DFT results

When Al(CH3)3_ads → Al(CH3)2_ads + CH3_ads on the Mo(321) slab (areal density of preadsorbed CH3 = 7.2 nm⁻²) (1.11 nm² cell) is calculated with rev-vdW-DF2 (remark: the saddle has no imaginary mode on a rigid slab; the layer rearranges into a higher form than its reference, and a lower one may exist; the search may have missed a lower arrangement of the layer), the stretched Al-C bond length in the TS geometry (bond breaking) is 3.25 Å, the total net Bader charge of the adsorbed species in the TS geometry is -0.37 e and the ΔE_ZPE‡ for the forward reaction is 0.03 eV.